Simulation summary

compound; space group; case; functional; remark; CBM depth below vacuum [eV]
ordered Hg0.5Zn0.5O (11-20) surface; R-3m, No. 166; 4.8 Å film; DFT-PBEsol; -; 4.3
potassium trifluorostannate(II); R-3, No. 148; (10-11) surface plane, 10.7 Å film; DFT-r2SCAN; -; 1.1
MgRuO4 (001) surface; P2/c, No. 13; 5.0 Å film; DFT-r2SCAN; -; 5.8
NbSe2Br2; C2/m, No. 12; atomically thin sheet, 1 layer; rVV10; -; 4.3
potassium peroxide (110) surface; Cmce, No. 64; 9.6 Å film; DFT (LDA); -; 1.2
Ca2Zr3O8 (100) surface; C2/m, No. 12; 5.2 Å film; DFT-HSE06; -; 0.7
Ca2MgSe3 (100) surface; Immm, No. 71; 4.0 Å film; HISS; -; 2.3
Cs2OsCl5Br; I4mm; (100) surface, 3.6 Å film; HSE12s; -; 4.4
PbClI (100) surface; P4/nmm, No. 129; 14.2 Å film; HISS+SOC; -; 4.2
CsClF2 (010) surface; Pnnm, No. 58; 7.6 Å film; SCAN+rVV10; -; 2.6
TaS2H; R3m, No. 160; atomically thin sheet, 4 layers; DFT (LDA); doubtful; 4.5
YAsS; Pnma; (010) surface, 3.8 Å film; SCAN+rVV10; -; 4.8
BaSrSeTe (11-20) surface; R3m, No. 160; 11.6 Å film; WC; -; 2.5
InSeO3F (001) surface; P-1, No. 2; 13.1 Å film; DFT-HSE06; -; 3.3
FrNa2Bi; -; (010) film, about 8 Å thick (on the ordered crystal's own axes); DFT-PBEsol; -; 2.6
Li2CaI4 (110) surface; C2/m, No. 12; 13.0 Å film; LAK; -; 2.4